Q: What does DFT-r2SCAN give for MnAl₅ (P-62m, No. 189) ((0001) plane strained biaxially by +1.5%)?
A: The cell volume per atom is 14.4 Å3/atom.

Task: estimate the PET-MAD-S 1.6 (machine-learned potential) result for ScNaSSe (R3m, No. 160) (remark: doubtful: the cell is unstable against strain in DFT).
Answer: C11 88.65 GPa, C12 25.11 GPa, C13 20.62 GPa, C33 103.2 GPa and C44 -11.23 GPa